tetragonal aluminum phosphate in I-4, (100)-oriented surface, slab thickness = 10.1 Å by HSE06@PBE → calculated electronic band gap 5.76 eV; vs measured: bulk AlPO4 (phase not stated): optical gap = 8.1 eV